First-principles data

PaAc2Rb3Te6 [C2/m, no. 12] was studied in r²SCAN+rVV10, where its states at Fermi level with spin-orbit coupling equals 0.54 per eV per atom. Within r2SCAN meta-GGA, Pd3Mg2Si [Cmmm, no. 65] is found to have a plasma frequency of 5.92 eV, a rms Fermi velocity of 7.70 ×10⁵ m/s, a resistivity times mean free path of 11.2 ×10⁻¹⁶ Ω m², a lowest plasma frequency of 5.74 eV, a highest plasma frequency of 6.08 eV and a resistivity times mean free path along best axis of 10.4 ×10⁻¹⁶ Ω m². Within r2SCAN meta-GGA, InZnAg4 [P4/mmm, no. 123] is found to have a states at the Fermi level per eV per atom of its element (Ag 4d) of 0.040, a states at the Fermi level per eV per atom of its element (Zn 3d) of 0.004, a states at the Fermi level per eV per atom of its element (In 5s) of 0.11 and a states at the Fermi level per eV per atom of its element (In 5p) of 0.37. Pb2EuCa [P4/mmm, no. 123] was studied in r2SCAN meta-GGA, where its computed band gap with spin-orbit coupling equals 0.00 eV. Cu2Sc5Te [I4/mcm, no. 140] was studied in r2SCAN meta-GGA, where its electrons per atom (filled shells, Sc 3d) equals 1.9, its band centre from the Fermi level (filled shells, Sc 3d) equals -1.48 eV, its electrons per atom (filled shells, Cu 3d) equals 9.6, its band centre from the Fermi level (filled shells, Cu 3d) equals -3.43 eV, its electrons per atom (filled shells, Te 5s) equals 1.7 and its band centre from the Fermi level (filled shells, Te 5s) equals -12.88 eV. Within r2SCAN meta-GGA, ScZrPd14 [P4/mmm] is found to have a states at the Fermi level of 0.85 per eV per atom. Within r²SCAN+rVV10 shifted to the HSE06 gap, FeN2F2 [C2/m, no. 12] is found to have an onset of direct absorption at 1 per μm of 4.46 eV, a computed onset above band gap of 0.22 eV, an onset of direct absorption at 10 per μm of 7.60 eV, a direct absorption at 589 nm of 0.00 per μm and an efficiency of an ideal solar cell 0.5 μm thick by direct absorption of 0.0 %. Within r²SCAN+rVV10, C11H9BrCl2O2 [P-1] is found to have a nearest neighbours (C–H) of 1.08 Å, a nearest neighbours (C–O) of 1.22 Å, a nearest neighbours (C–C) of 1.35 Å, a nearest neighbours (C–Cl) of 1.73 Å and a nearest neighbours (C–Br) of 2.00 Å. Within r²SCAN+rVV10, SrGe2P2 [R-3m, no. 166] is found to have an elastic constant (C11) of 135 GPa, an elastic constant (C12) of 28.9 GPa, an elastic constant (C13) of 29.0 GPa, an elastic constant (C33) of 85.1 GPa, an elastic constant (C44) of 58.3 GPa and an elastic constant (C14) of -23.8 GPa. SrSbO2Te [Cmcm, no. 63] was studied in r2SCAN meta-GGA, where its elastic constant (C11) equals 97.5 GPa, its elastic constant (C12) equals 27.5 GPa, its elastic constant (C13) equals 15.8 GPa, its elastic constant (C22) equals 52.9 GPa, its elastic constant (C23) equals 25.4 GPa and its elastic constant (C33) equals 130 GPa. Within r²SCAN+rVV10, ScCaNaBr6 [P-31c, no. 163] is found to have a quadrupole coupling size (Ca) of 0.595 MHz, a highest NQR line (Ca) of 0.128 MHz, a field gradient Vzz (Sc) of -0.153 ×10²¹ V/m², a field gradient's asymmetry (Sc) of 0.00, a quadrupole coupling size (Sc) of 0.814 MHz and a highest NQR line (Sc) of 0.174 MHz. BiPt10La [Pmmm, no. 47] was studied in r2SCAN meta-GGA, where its mean Bader basin volume (La) equals 19.8 Å³, its mean Bader basin volume (Pt) equals 18.1 Å³ and its mean Bader basin volume (Bi) equals 21.5 Å³.